First-principles data

Task: estimate the PBEsol result for Sc2TiGeN (P4/mmm) (on the lattice of Sc2TiSnN).
Answer: electronic DOS in a window of about ±0.2 eV centered on the Fermi energy 0.870 states/eV per atom, spin polarization ratio near the Fermi energy 2.92 % and maximum atom-resolved spin moment 0.227 μ_B